First-principles data

According to PBEsol, Na₂SnCl₄ (sodium tin chloride) (#65) (constrained to the Na₂SnBr₄ lattice) has a K0 of 8 GPa. At the PBEsol level, Ba₂SrMgTe₄ (barium strontium magnesium telluride) (#10) (remark: without LO-TO splitting) shows a highest Γ-point phonon frequency of 168 cm-1.